First-principles data

[r²SCAN] Sn2GaSc [#123]: ħω_p (intraband, unscreened) = 6.44 eV, minimum unscreened plasma energy over polarizations = 5.46 eV, lowest bulk plasmon energy = 14.03 eV, −ε′/ε″ (633 nm) = 0.70, solar absorptance of an opaque sample = 26 %, daylight transmittance of a 10 nm film = 16 %
[r2SCAN+rVV10] PuPaSe4 [#123]: Pa 6d orbital occupancy per atom = 2.6, Pa 5f orbital occupancy per atom = 1.7, barycentre of the filled part of the Pa 5f band referenced to the Fermi energy = -2.14 eV, Pu 6d orbital occupancy per atom = 2.0, Pu 5f orbital occupancy per atom = 5.4, barycentre of the filled part of the Pu 5f band referenced to the Fermi energy = -1.06 eV
[r²SCAN] LaScZn2Ga2 [P-3m1]: La-site Vzz = -5.93 ×10²¹ V/m², electric field gradient asymmetry η at the lanthanum nucleus = 0.00, magnitude of CQ(La) = 29.6 MHz, highest La NQR frequency = 6.33 MHz, Sc-site Vzz = -0.96 ×10²¹ V/m², electric field gradient asymmetry η at the scandium nucleus = 0.00
[r2SCAN+rVV10 shifted to the HSE06 gap] MgMoPoO6 [P21212]: n(0) = 2.15, ε_inf = 4.64, index of refraction at 589 nm = 2.22, long-wavelength Δn = 0.148, birefringence at 589 nm = 0.172, Abbe number = 23
[r2SCAN+rVV10] NbSeS [P-3m1]: magnetic moment on the niobium atom = 0.45 μB, magnetic moment on the sulfur atom = 0.03 μB
[r²SCAN] GeP2 (germanium diphosphide) [#205]: mean Ge Bader volume = 14.0 Å^3, mean P Bader volume = 19.6 Å^3
[r²SCAN] Pt7LaSb2P2 [#139]: DOS at EF = 0.35 per eV per atom
[r²SCAN] GaNd4SbS9 [#41]: electron effective mass = 1.90 m₀
[r2SCAN + spin-orbit coupling] ordered K0.8Na0.2F [#166]: valence-band spin splitting = 0.00 meV, linear spin-splitting coefficient for holes = 0.00 eV Å, conduction-electron spin splitting = 0.00 meV, conduction-band spin-splitting coefficient α = 0.00 eV Å
[r²SCAN] V5Si [Cmmm]: mean interband ε″ (800–2500 nm) = 49
[r²SCAN] K4InO3 [P-1]: me* (DOS) = 0.77 m₀, CB effective density of states at 300 K = 1.7e+19 cm^-3, CB1–CB2 separation = 1.21 eV, effective mass of a hole (m*h) = 5.3 m₀, hole DOS effective mass = 7.0 m₀, effective valence band density of states (300 K) = 4.7e+20 cm^-3
[r2SCAN+rVV10] HfBi2 [I4/mcm]: DOS at EF = 0.25 per eV per atom
[r²SCAN] Rh4Tb5Ge10 [#127]: mean Tb Bader volume = 17.0 Å^3, mean Rh Bader volume = 19.7 Å^3, mean Ge Bader volume = 19.8 Å^3
[r2SCAN+U] FeAlO3 [R-3]: me* (DOS) = 16 m₀, CB effective density of states at 300 K = 1.6e+21 cm^-3, separation between the lowest conduction band and the next one of the same spin = 0.00 eV, effective mass of a hole (m*h) = 4.8 m₀, hole DOS effective mass = 10 m₀, effective valence band density of states (300 K) = 8e+20 cm^-3
[r²SCAN] SnSc [#141]: bulk elastic modulus = 78 GPa
[r2SCAN+rVV10] C14H18ClNO2 [#2]: distance to the convex hull = 193 meV per atom, cohesive energy of the solid = 4.69 eV/atom, density ρ = 1.36 g/cm3